According to DFT-r2SCAN, the (510) surface of Zr3P (space group P42/n) has a surface energy σ of 1.9 J m-2.
At the DFT-r2SCAN level, the (201) face of Cu₆S₈SnW (space group P-4m2) shows a surface energy σ of 0.4 J m-2.
At the DFT-r2SCAN level, the (311) face of FeOsSiTi (space group F-43m) (spin polarization neglected) (remark: may be polar) shows a surface energy σ of 3.3 J m-2.
According to DFT-r2SCAN, the (112) face of AsCuLi₂S₄ (space group I-4) has a surface energy σ of 0.4 J m-2.
According to DFT-r2SCAN, the (10-10) face of GeHfPt (space group P6₃mc) has a surface energy σ of 2.0 J m-2.
According to DFT-r2SCAN, the (010) face of Cu₂GeO₄Zn (space group P2/c) has a surface energy σ of 0.9 J m-2.
At the DFT-r2SCAN level, the (120) surface of Ag2CdSiS4 (space group Pmn21) shows a surface energy σ of 0.3 J m-2.
At the DFT-r2SCAN level, the (011) face of Ba₂CeO₄ (space group Pbam) shows a surface energy σ of 0.8 J m-2.
At the r2SCAN+rVV10 level, the (10-1) face of CsF₄Tl₃ (space group Pm) shows a surface energy σ of 0.2 J m-2.
At the DFT-r2SCAN level, the (03-31) face of GaSi₅V₃ (space group P3₁21) shows a surface energy σ of 2.0 J m-2.
At the r2SCAN+rVV10 level, the (210) face of HfTa₃ (space group Fm-3m) shows a surface energy σ of 2.7 J m-2.
At the DFT-r2SCAN level, the (001) surface of La8PdTa7O31F (space group P1) shows a surface energy σ of 1.1 J m-2.
At the DFT-r2SCAN level, the (100) face of C₁₅Sc₆Ti₁₀ (space group Im-3m) shows a surface energy σ of 1.6 J m-2.
At the DFT-r2SCAN level, the (11-26) face of Al₆NiO₁₂Ti (space group R3) (remark: may be polar) shows a surface energy σ of 2.0 J m-2.
According to DFT-r2SCAN, the (31-1) face of Cu₂Hf₆Li₂Os₅Sb₆ (space group C2) (remark: may be polar) has a surface energy σ of 1.6 J m-2.
At the DFT-r2SCAN level, the (11-23) face of CCaO₄Pa₂ (space group R-3m) shows a surface energy σ of 1.1 J m-2.
According to DFT-r2SCAN, the (0001) face of GaO₂V (space group R-3m) has a surface energy σ of 0.5 J m-2.
At the r2SCAN+U level, the (100) surface of orthorhombic WO2 (space group Pnma) shows a surface energy σ of 1.7 J m-2.
According to DFT-r2SCAN, the (130) surface of CrTi2N3 (space group Immm) has a surface energy σ of 1.4 J m-2.
At the r2SCAN+rVV10 level, the (10-10) surface of AgBe2AlO4 (space group P-3m1) shows a surface energy σ of 1.5 J m-2.
According to r2SCAN+U+rVV10, the (001) face of Cu₄NO₄ (space group P-1) has a surface energy σ of 0.1 J m-2.
At the r2SCAN+rVV10 level, the (001) face of Bi₇K₃Na₃Te₁₄ (space group Pm) (remark: may be polar) shows a surface energy σ of 0.3 J m-2.
At the DFT-r2SCAN level, the (001) surface of CuAu7 (space group I4/mmm) shows a surface energy σ of 1.0 J m-2.
According to DFT-r2SCAN, the (100) surface of Ba4ThHf3O12 (space group P4/mnc) has a surface energy σ of 1.1 J m-2.